At the DD-RSH-CAM level, substitutional Re on the Be site (Re_Be) in alpha-BeO (remark: a further charge may be stable) shows a lowest stable charge of -5 e.
At the r²SCAN+rVV10 on rescaled rev-vdW-DF2 geometries level, inward diffusion of O at the TiN(100) surface (the most weakly bound atom of an adsorbed layer of 5.6 O atoms/nm² (4 per cell), with the others left on the surface, from its most stable site on the surface to that up to 2.15 Å deep) (remark: not checked against measurements; metastable, as a structure with a displaced host atom lies lower; a lower route may have been missed) shows an overall barrier (without zero-point energy) of 3.02 eV.
According to r²SCAN on HSE06 geometries, interstitial Ir in wurtzite GaN [P63mc] (charge +2, spin 1/2, about Cs symmetry, nucleus: Ir with 3 N at 1.74 to 2.18 Å and 4 Ga at 2.33 to 2.73 Å, part of the defect and with the most spin) (remark: this charge is never the stable one) has a net spin on the atom (in its Voronoi cell) of 0.491 electrons.
At the r²SCAN+rVV10//rev-vdW-DF2 level, the surface reaction CH3OH(ads) → CH3(ads) + OH(ads) on CH2CHCHCH2-covered Mo(110) (1.8 CH2CHCHCH2 per nm²) (surface cell area 1.12 nm²) (remark: not checked against measurements; the layer has a lower arrangement that the search missed) shows a reaction energy (each species adsorbed separately) of -2.18 eV.
At the r²SCAN+rVV10 level, tetragonal (P42/nmc) Hf0.5Zr0.5O2 with Sr on 3.12% of the cation sites and compensating vacancies on 1.56% of the O sites (clamped to the polar phase's (111) plane at -1% biaxial strain, in its own lowest orientation, one quasi-random Zr16Hf15SrO63 cell) (remark: this method missed its lab check; the tetragonal cell is distorted, and is tetragonal only on average) shows an energy relative to the polar Pca21 film of 29.6 meV per formula unit.
At the RPBE on rescaled rev-vdW-DF2 geometries level, H substituting for one Si atom at a depth of 5.3 Å in Si-terminated ZrSi2(021) (axes c < a < b, H sits at the side of the vacancy, whose formation is included) (remark: the same calculation in rev-vdW-DF2 missed its lab check on pure metals) shows a substitution energy (H taken from gaseous ½ H2, Si returned to solid Si) of 2.16 eV.
According to LAK on r²SCAN geometries, a Zn atom (neighbours O at 1.86, 1.93, 2.15 and 2.16 Å; nearest metal Zn at 2.81 Å; 3.08 Å from the defect) at interstitial H (charge +1; as a hydroxyl; nearest metals Zn at 2.4 Å, Ga at 2.4 Å, Zn at 2.5 Å, Zn at 2.7 Å and Ga at 2.9 Å) in amorphous Ga-Zn-O with Ga:Zn = 1:2 (remark: such values missed their lab check; a learned potential made the glass) has a quadrupole coupling C_Q of ⁶⁷Zn of -35.2 MHz and a field-gradient asymmetry η of 0.23.
According to r2SCAN, solute Ir atoms in Hf [P63/mmc] (remark: this method missed its lab check; this route is in doubt) has an equilibrium activation energy of diffusion as an interstitial, from its most stable site of 1.88 eV.
At the optB88-vdW//rev-vdW-DF2 level, the reaction MoO2Br2(g) + 5/2 SiH4(g) → MoSi2(s) + 1/2 SiBr4(g) + 3 H2(g) + 2 H2O(g) (remark: this method missed its lab check, putting depositions too far uphill) shows an electronic reaction energy of -1.95 eV, a reaction free energy with each gas at 1 bar (200 °C) of -2.59 eV, a reaction free energy with each gas at 1 bar (300 °C) of -2.77 eV and a reaction free energy with each gas at 1 bar (400 °C) of -2.96 eV.
At the r²SCAN with half a core hole level, an O atom (neighbours Ga at 1.85 Å (which has 4 O), Zn at 1.95 Å (4 O), Zn at 1.98 Å (4 O), Zn at 2.29 Å (5 O)) in amorphous Ga-Zn-O with Ga:Zn = 1:5 (pristine structure from quench run 6, 1 eV line broadening, absolute energy scale set by the measured peak of ZnO) (remark: such values missed their lab check; a learned potential made the glass) shows an onset of the O K-edge absorption (where the cross-section reaches 0.25 Mb) of 532.49 eV, a centroid of the O K-edge absorption (over 528 to 548 eV) of 538.84 eV, a peak energy of the O K-edge absorption (1st of 2 peaks) of 535.2 eV and a peak energy of the O K-edge absorption (2nd of 2 peaks) of 537.5 eV.
According to r2SCAN, CuBe [Pm-3m] (in shear on (110) along [001], other stresses relaxed) (remark: past the first instability in r2SCAN) has a volume change (at 14% shear strain) of 1.3 %, a volume change (at 17.5% shear strain) of 2.0 %, a volume change (at 21% shear strain) of 2.7 %, a volume change (at 24.5% shear strain) of 3.6 % and a volume change (at 28% shear strain) of 4.5 %.
At the r²SCAN+rVV10 on rev-vdW-DF2 geometries level, an ordered monolayer of the phosphonic acid C11H25O4P (R-PO(OH)2 → RPO3H* + ½ H2, R = 11-hydroxyundecyl) on clean Ir(111) (molecular coverage 4.49 nm⁻², 2 per periodic cell) (remark: this kind of calculation missed its lab check; such changes were mostly too negative) shows a change in work function on coating of -3.04 eV.
At the HSE06 level, H_i near the a-ZrO2/a-Al2O3 interface (on the a-Al2O3 side, 0.3 Å from interface 2, bonds: 1 O at charge +1, 2 Zr at charge -1) (remark: one site in one model; the H stays a proton, with its electrons on the stack's own atoms; its depth differs with its charge; this method missed its lab check) shows an effective correlation energy U (charge 0) of -2.39 eV.
According to transition-state theory on r²SCAN+rVV10, the reaction C2H5* + H* → C2H6(g) (recombinative desorption) at two top atoms that face each other across a trough (Al-C2H5 and Sb-H) on otherwise clean AlSb(110) (1.61 nm² cell) (remark: this method missed its lab check on barriers) has a log10 of the rate constant of crossing the barrier in s⁻¹ (400 °C) of 6.1, a log10 of the rate constant of crossing the barrier in s⁻¹ (550 °C) of 7.3 and a log10 of the rate constant of crossing the barrier in s⁻¹ (700 °C) of 8.1.
At the ωB97M-V/SMD//B3LYP-D4 level, low-k OSG Si-O scission by OH⁻(aq) with N(CH3)4⁺(aq) (cluster model Si(CH3)2(OH)-OSiH3) (associative route in 1 M pre-associated etchant with 3 extra explicit solvent waters) (remark: this method missed its lab check; the change with temperature is unreliable) shows a Gibbs energy barrier at 80 °C (largest rise from the reactants or any minimum reached first) of 63.2 kJ/mol and a log10 of the Eyring rate per bond in s⁻¹ (80 °C, 1 mol/L of preassociated etchant) of 3.5.
At the TASK level, O on C's site near the interface of SiO2 on the polar faces of 4H-SiC (3.6 Å into the 4H-SiC from interface 2, the C face, (000-1), of 4H-SiC against SiO2, at a site bonded to 4 Si) (remark: one site in one model; the same calculation in HSE06 missed its lab check) shows a transition level above valence band of 4H-SiC (+2/0) of 0.93 eV.
According to ωB97M-V/SMD//B3LYP-D4, the aqueous cleavage of the Si-O bond of SiF3-OAl(OH)3⁻ (a cluster model of a silicate of Al) by water (helped by H3PO4) (microsolvated by 3 extra waters, 1 mol/L etchant, associative route) (remark: this method missed its lab check; in ωB97M-V/SMD it lies below a neighboring minimum, so is no barrier from that side; includes the metal's uptake of water; the metal may hold too few waters; forms with a further bridge, which can be much lower, were left out) has a Gibbs energy of the fourth transition state relative to the separated reactants (H transfer, 25 °C) of -6.7 kJ/mol.
According to HSE06, the Zn-In pair (Zn_Ga–In_Ga) in monoclinic Ga2O3 (charge 0, spin 1/2, on the Ga site with 4 O at a mean 1.84 Å and the Ga site with 6 O at a mean 2.00 Å, about Cs symmetry, nucleus: Ga with 4 O at 1.83 to 1.87 Å, 4.44 Å from the atom with the most spin, mean of 2 alike) (remark: the isotropic part lacks core polarization) has a principal ⁶⁹Ga hyperfine value (smallest in size) of -1.84 MHz, a principal ⁶⁹Ga hyperfine value (middle in size) of -3.91 MHz and a principal ⁶⁹Ga hyperfine value (largest in size) of -4.20 MHz.
At the HSE06 on r²SCAN geometries level, a primary knock-on indium atom in GaInAs2 (CuAu-ordered ZB, knock-on atom with 4 As neighbours, 144-atom box at 0 K, recoil direction [0.59 -0.24 1], 47° off the nearest bond, undeflected path passing 1.1 Å from the As atom 4.7 Å ahead, single 13.1 eV recoil run) (remark: not checked against measurements) shows a potential energy over the perfect crystal's (at the trajectory's highest frame) of 10.58 eV.
According to transition-state theory on ωB97M-V//r²SCAN+rVV10 with a CCSD(T) cluster correction, the reaction GeH2* → Ge* + H2(g) (elimination from an adsorbed fragment; the group's H leaves with one of its own H atoms) bridging neighbouring atoms of two dimers in one row (Ge and Ge) on H-terminated Ge(001)-(2×1) except at the reaction site (2.56 nm² surface cell) (remark: not checked against measurements) has a log10 of the rate constant of crossing the barrier in s⁻¹ (300 °C) of -1.2, a log10 of the rate constant of crossing the barrier in s⁻¹ (400 °C) of 1.1 and a log10 of the rate constant of crossing the barrier in s⁻¹ (500 °C) of 2.7.
At the LAK on r²SCAN geometries level, an In atom (bonded to 4 O and 1 H; to 5 O without the defect; 2.03 Å from the defect) at an O vacancy holding two H (charge +2; as one H on metal and a hydroxyl; the missing O was bonded to 2 In and 1 Zn; nearest metals Zn at 1.9 Å, In at 2.0 Å, In at 2.0 Å, In at 3.2 Å and Zn at 3.9 Å) in amorphous In-Zn-O with In:Zn = 1:2 (remark: such values missed their lab check, which had only other elements; a learned potential made the glass) shows a quadrupole coupling C_Q of ¹¹⁵In of -158 MHz.
According to r²SCAN+rVV10 on rev-vdW-DF2 geometries, an ordered monolayer of the amine C10H6F17N (R-NH2 → RNH2*, R = 1H,1H,2H,2H-perfluorodecyl) on bare tetragonal SrTiO3(001), SrO-ended (3.3 molecules per nm², 1 per cell) (remark: not checked against measurements) has a reaction energy per molecule (from the uncoated surface and the gas, negative if favourable) of -1.51 eV.
At the HSE06 on r²SCAN geometries level, an O atom (bonded to 2 In and 2 Zn at 1.97 to 2.25 Å) in amorphous In-Zn-O with In:Zn = 1:5 (melt-quench model no. 5, without defects) (remark: such values missed their lab check; a learned potential made the glass) shows a quadrupole coupling C_Q of ¹⁷O of 0.92 MHz.
At the r²SCAN+rVV10 with HSE06 band edges level, Sn on Mg's site in Mg3CdTe4 [P-43m] (an ordered alloy) (remark: such peaks were too low in GaN) shows an emission peak if radiative (electron capture at charge +1) of 1.05 eV.